formula  case  functional  remark  result
(2×1) reconstruction of clean Si(001)  band of the Si-Sn stretch of SnH3 bonded to Si (mixed with the motion of the slab's own bonds; one mode per cell) at the reacting site after the step SnH4(g) → SnH3* + H* (at the two atoms of one dimer (bare Si and bare Si)), simulation cell of 2.4 nm²  r2SCAN+rVV10  not checked against measurements; this method's intensities are noisy on Si and Ge, and weak ones by twofold or more; the product may have lower forms; less sure, as it couples to atoms that were held  infrared intensity (per cell, field normal to the surface) 0.6 km/mol
otherwise H-covered Ge(110)  band of the scissor of SiH2 bonded to Ge and Si (one mode per cell) at the reacting site after the step Si2H6(g) → Si2H5* + H* (at two bonded surface atoms (bare Ge and bare Ge)), 1.4 nm² cell  r2SCAN+rVV10  not checked against measurements; this method's intensities are noisy on Si and Ge, and weak ones by twofold or more; the product may have lower forms  infrared intensity (per cell, field normal to the surface) 7.3 km/mol
alpha-cristobalite SiO2 (101) surface carrying 4.9 × 10¹⁴ single silanols/cm²  band of the Si-O stretch of O bonded to Hf and Si (mixed with the Hf-O stretch of O bonded to Hf and Si; motion of the slab's own bonds; one mode per cell) at the reacting site after the step O-HfCl3* + H2S → O-HfCl2(SH)* + HCl (earlier: HfCl4 binds at O-H and loses Cl as HCl), simulation cell of 1.6 nm²  rev-vdW-DF2  not checked against measurements; the product may have lower forms  infrared intensity (per cell, field normal to the surface) 300 km/mol
hydroxylated monoclinic HfO2(-111), with 2.3 terminal OH and 2.3 bridging OH per nm²  band of the umbrella of CH3 bonded to Si (3 modes per cell) at the reacting site after the step O-H* + SiMe3Cl → O-SiMe3* + HCl, 1.3 nm² cell  GGA-PBEsol  not checked against measurements; the product may have lower forms; rough, from few k-points  infrared intensity (per cell, summed over both in-plane directions) 120 km/mol